First-principles data

Formula	Space group	Case	Theory	Remark	Result	measured
HfSnSi$_{2}$O$_{8}$	P3, trigonal	at 4 GPa	LAK	-	hole mass (harmonic mean over directions) 2.636 m_e	-
CsBr	Fm-3m	on the lattice of CsCl	LAK	doubtful	hole mass (harmonic mean over directions) 1.448 m_e	-
strontium thioindate (SrIn$_{2}$S$_{4}$)	Cccm, orthorhombic	-	PW91	-	hole mass (harmonic mean over directions) 0.885 m_e	-
Al$_{2}$AsSb	P-4m2, tetragonal	-	PBE+D3	-	hole mass (harmonic mean over directions) 0.187 m_e; shear modulus (Hill average) 35.13 GPa; Young's modulus (Hill average) 88.04 GPa; elastic constant C11 112.5 GPa; elastic constant C12 22.23 GPa	-
YIn$_{2}$AlO$_{6}$	R3, rhombohedral	-	SCAN	-	hole mass (harmonic mean over directions) 2.019 m_e	-
sanmartinite (zinc tungsten oxide)	-	+0.5% biaxial strain in the (001) plane	DFT-PBE	doubtful	hole mass (harmonic mean over directions) 2.342 m_e	-
Pb$_{2}$BiNbO$_{6}$	Pmm2, orthorhombic	at 6 GPa	r2SCAN+rVV10	-	hole mass (harmonic mean over directions) 0.584 m_e	-
rock-salt lead monosulfide	-	at 3 GPa	DFT-PBE	doubtful: the gap is so narrow that the bands may be inverted	hole mass (harmonic mean over directions) 0.106 m_e	PbS (Fm-3m) at ambient pressure: hole mass = 0.1 m_e (approximate)
CdAl2O4	I-4	at 4 GPa	DFT-r2SCAN	doubtful	hole mass (harmonic mean over directions) 3.859 m_e	-
W$_{2}$Mo$_{2}$Se$_{7}$Te	P3m1, trigonal	-	PBE+D3(BJ)	-	hole mass (harmonic mean over directions) 1.284 m_e	-
WMo3O8	P-6m2	-	rev-vdW-DF2	-	hole mass (harmonic mean over directions) 0.564 m_e	-
Li$_{2}$CdSiSe$_{4}$	I-4, tetragonal	-	PBEsol+D3(BJ)	-	hole mass (harmonic mean over directions) 0.921 m_e	-
In2AlGaMg2O8	Pm	+3% uniaxial strain along [001], other dimensions held	DFT-PBE	doubtful	hole mass (harmonic mean over directions) 2.646 m_e	-
AlB$_{2}$N$_{2}$P	P3m1, trigonal	-	DFT-r2SCAN	-	hole mass (harmonic mean over directions) 0.364 m_e; shear modulus (Hill average) 138.7 GPa; Young's modulus (Hill average) 343.2 GPa; elastic constant C11 388.4 GPa; elastic constant C12 171.8 GPa	-
Zr$_{3}$Hf$_{3}$N$_{8}$	R-3m, rhombohedral	-	WC	-	hole mass (harmonic mean over directions) 0.596 m_e	-
La2YLuO6	P3m1	-2.25% biaxial strain in the (0001) plane, other dimensions held	DFT-PBEsol	doubtful	hole mass (harmonic mean over directions) 2.241 m_e	-
YScAl$_{2}$N$_{4}$	Cm, monoclinic	-	rSCAN	-	hole mass (harmonic mean over directions) 0.534 m_e	-
Al$_{3}$As$_{2}$Sb	I-4m2, tetragonal	-	DFT-PBEsol	-	hole mass (harmonic mean over directions) 0.207 m_e; shear modulus (Hill average) 34.91 GPa; Young's modulus (Hill average) 88.81 GPa; elastic constant C11 118.8 GPa; elastic constant C12 27.58 GPa	-
Pb2BiTaO6	Pmm2	-	rVV10	-	hole mass (harmonic mean over directions) 1.407 m_e	-
GeSi$_{6}$C$_{7}$	R3m, rhombohedral	+1% uniaxial strain along [11-20]	GFN1-xTB (tight binding)	-	hole mass (harmonic mean over directions) 0.924 m_e	-
SrCu$_{2}$S$_{2}$	I4/mmm, tetragonal	-	AM05	-	hole mass (harmonic mean over directions) 1.247 m_e; shear modulus (Hill average) 32.53 GPa; Young's modulus (Hill average) 85.75 GPa; elastic constant C11 149.7 GPa; elastic constant C12 30.53 GPa	-
AgLi$_{7}$O$_{4}$	Cm, monoclinic	-	rev-vdW-DF2	doubtful	hole mass (harmonic mean over directions) 5.115 m_e	-
AlB$_{3}$N$_{3}$P	Imm2, orthorhombic	-	MS2	-	hole mass (harmonic mean over directions) 0.573 m_e	-
Li2MnSnS4	I-42m	-	DFT-PBE	doubtful	hole mass (harmonic mean over directions) 0.678 m_e	-